With r2SCAN meta-GGA, we obtain for YbCoGeH [P4/nmm] a nearest neighbours (Yb–H) of 2.25 Å and a nearest neighbours (Co–Ge) of 2.31 Å. With r2SCAN+rVV10, we obtain for Cs$_6$Br$_3$ClF$_2$ [C2/m] a nearest neighbours (Cs–F) of 3.07 Å, a nearest neighbours (Cs–Cl) of 3.36 Å and a nearest neighbours (Cs–Br) of 3.42 Å. Calculations on Mn$_4$Fe$_2$Sb$_3$ [P$\bar{4}$m2] with r2SCAN meta-GGA yield a nearest neighbours (Fe–Sb) of 2.70 Å and a nearest neighbours (Mn–Sb) of 2.74 Å. With r2SCAN meta-GGA, we obtain for Cs$_2$RbNdF$_6$ [P2$_1$/c] a nearest neighbours (Nd–F) of 2.28 Å, a nearest neighbours (Rb–F) of 2.75 Å and a nearest neighbours (Cs–F) of 2.98 Å.